Computed values

Crystal & Case & Method & Remark & Result \\
\hline
amorphous HfO$_{2}$ surface at a coverage of 6.7 F atoms per nm² & surface Hf atom (bonded to 4 O and 2 F, and to N of the adsorbate; 3.3 Å below the adsorbate-free surface's top heavy atom) beside intact adsorbed N2H4, coverage 0.84 per nm² & r2SCAN ΔSCF on r2SCAN+rVV10 geometries & its lab check passed, but had no case like this; one small patch, and a learned potential made the glass; the surface is metastable, as it has a lower form; its calibration, in a metal, may not carry over; a bond of the surface opens; less sure for a transition metal in a compound & binding energy E$_{b}$ of the hafnium 4f7/2 level with respect to the vacuum level of the surface without adsorbates (calibrated to one measured line) 22.62 eV \\
a single H adatom on Mg(0001) & - & RPBE & not checked against measurements & ΔE$_{ads}$ from the free atom (negative = exothermic) -2.251 eV \\
an O vacancy with added F near the interface of amorphous HfO2 on amorphous SiO2 & 1.5 Å into the amorphous SiO2 from interface 1 & HSE06 hybrid DFT & one site in one model; this method missed its lab check & E(+1/-1) − E$_{V}$, with E$_{V}$ of amorphous HfO$_{2}$ 4.76 eV \\
•Si≡(Ge,O,Si) dangling bond near the interface of the HfO$_{2}$/SiO$_{2}$/Si$_{0.5}$Ge$_{0.5}$(001) stack with the Si$_{0.5}$Ge$_{0.5}$ strained to Si & 0.4 Å into the Si0.5Ge0.5 from interface 4, the lower (001) face of Si0.5Ge0.5 against SiO2, total charge 0, reaction: Si-H + H′2 → Si-H′ + HH′ & r2SCAN+rVV10 & one path at one site in one model; the products have a lower arrangement; the same calculation in HSE06 missed its lab check & energy of the transition state relative to the final state 1.64 eV; reaction energy ΔE$_{r}$ (E$_{FS}$ − E$_{IS}$) 0.68 eV \\